First-principles data

DFT-r2SCAN gives LiAl7 (space group Fm-3m, no. 225) a net magnetic moment of 0.0 μB per atom.
r2SCAN+U predicts that Cs3Mg3VW3O16 (space group R3c) has a net magnetic moment of 0.0 μB per atom.
DFT-r2SCAN predicts that Hf5CuSn3 (space group P6_3/mcm, no. 193) has a net magnetic moment of 0.0 μB per atom.
DFT-r2SCAN gives Be2SnSiP4 (space group I-4, no. 82) a net magnetic moment of 0.0 μB per atom.
r2SCAN+rVV10 predicts that In2Te3 (space group Cm, no. 8) has a net magnetic moment of 0.0 μB per atom.
DFT-r2SCAN gives LaSn6Ru3IrTe6 (space group R-3, no. 148) a net magnetic moment of 0.0 μB per atom.
r2SCANh predicts that HgZnS2 (space group I-42d, no. 122) has a net magnetic moment of 0.0 μB per atom.
optB86b-vdW predicts that 2H-TaS2 has a net magnetic moment of 0.0 μB per atom.
r2SCAN+D4 gives TaGaSi (space group Cmcm) a net magnetic moment of 0.0 μB per atom.
r2SCAN+rVV10 predicts that CsFeAlH6 (space group C2/m, no. 12) has a net magnetic moment of 0.0 μB per atom.
DFT-HSE06 predicts that Sb3O3(BO3) (space group P6_3/m, no. 176) has a net magnetic moment of 0.0 μB per atom.
vdW-DF-cx gives CuGa2Al2 (space group I4/mmm, no. 139) a net magnetic moment of 0.0 μB per atom.
DFT-r2SCAN gives Zn3BeS4 (space group R3m, no. 160) a net magnetic moment of 0.0 μB per atom.
DFT-PBEsol predicts that KCaHS (space group R3m, no. 160) has a net magnetic moment of 0.0 μB per atom.
DFT-r2SCAN gives Zr4AlC4O (space group I4/m, no. 87) a net magnetic moment of 0.0 μB per atom.
r2SCAN+rVV10 gives Ca3V2O8 (space group C2/m, no. 12) a net magnetic moment of 0.0 μB per atom.
DFT-r2SCAN predicts that TiMo2 (space group I4/mmm, no. 139) has a net magnetic moment of 0.0 μB per atom.
In the lab, MnAlGe (P4/nmm) shows a saturation moment per atom of 0.567 μB (Cu2Sb type). DFT-r2SCAN gives Cu2Sb-type MnAlGe (space group P4/nmm, no. 129) a net magnetic moment of 0.8 μB per atom.
DFT-HSE06 gives Na3CrF6 (space group R-3) (remark: the magnetic order is undecided) a net magnetic moment of 0.3 μB per atom.
DFT-r2SCAN gives Cu2SnO3 (space group P-1, no. 2) a net magnetic moment of 0.0 μB per atom.
DFT-r2SCAN gives LiSrCu2Sb2 (space group P-3m1, no. 164) a net magnetic moment of 0.0 μB per atom.
DFT-r2SCAN predicts that TiNb2C3 (space group I4_1/amd, no. 141) has a net magnetic moment of 0.0 μB per atom.
DFT-r2SCAN gives LaYSb2Se6 (space group P2_1/c, no. 14) a net magnetic moment of 0.0 μB per atom.
DFT-r2SCAN predicts that MgNiB4 (space group Cmmm, no. 65) has a net magnetic moment of 0.0 μB per atom.
DFT-r2SCAN predicts that PdBr2 (space group Pnma, no. 62) has a net magnetic moment of 0.0 μB per atom.
DFT-r2SCAN predicts that NiRh3O6 (space group R3, no. 146) has a net magnetic moment of 0.1 μB per atom.
DFT-r2SCAN gives MgCu6Ga6 (space group Immm, no. 71) a net magnetic moment of 0.0 μB per atom.
DFT-PBEsol predicts that W6Mo4Tc3Al (space group P4/mmm, no. 123) has a net magnetic moment of 0.0 μB per atom.
r2SCAN+U predicts that FeSbO2F2 (space group C2/c, no. 15) has a net magnetic moment of 0.0 μB per atom.
DFT-r2SCAN predicts that SrTi2SnO6 (space group Amm2) has a net magnetic moment of 0.0 μB per atom.
r2SCAN+rVV10 predicts that AgAuAs2Te2 (space group Cc, no. 9) has a net magnetic moment of 0.0 μB per atom.
DFT-r2SCAN predicts that CeHf7O16 (space group P2, no. 3) has a net magnetic moment of 0.0 μB per atom.